formula & symmetry & case & method & remark & result \\
\hline
Zr₂VAl₃ & R3̄m, rhombohedral & under uniaxial strain of +2.4% in the [0001] direction, other dimensions fixed & HSE06 hybrid DFT & - & DOS near E_F (about ±0.2 eV) 0.431 states/eV per atom; spin polarisation in the vicinity of the Fermi level 13.79 %; maximum atom-resolved spin moment 2.101 μB; energy relative to the unstrained structure 7.401 meV per atom; uniaxial stress (tension positive) 5.290 GPa \\
Zn₅Se₃Te₂ & Imm2, orthorhombic & - & GGA-PBEsol & doubtful & static ε_r 11.1 \\